DFT results

Compound  Symmetry  System  Functional  Mean nearest-neighbor separation [Å]  Film thickness (nucleus to nucleus) [Å]  Minimum interatomic distance [Å]
Ta₃MoCo₂(110) surface  Fmm2, #42  8.6 Å film  DFT (PBE)  2.506  7.246  2.407
antifluorite potassium hexachloroplatinate(110) surface  -  10.3 Å film  DFT (PBEsol)  2.526  9.998  2.308